crystal  system  method  remark  result
Rh(100): cyclo[C(CHC)CH(O)CHCHCH]* → cyclo[C(CHC)CH(O)CHCCH]* + H*  -  rev-vdW-DF2  this method missed its lab check  activation barrier from the adsorbed reactant 0.97 eV
*(CH3)3CNH2 → *CH3C(CH2)(CH3)NH2 + *H on CH2CHCHCH2*-precovered Mo(110), 1.8 CH2CHCHCH2* nm⁻²  periodic surface cell of 1.12 square nanometres  optB88-vdW//rev-vdW-DF2  the same calculation in rev-vdW-DF2 missed its lab check on clean surfaces' barriers; the layer has a lower arrangement that the search missed  activation barrier from the adsorbed reactant 0.70 eV; energy of the transition state less that on the clean surface, both relative to the gas 0.14 eV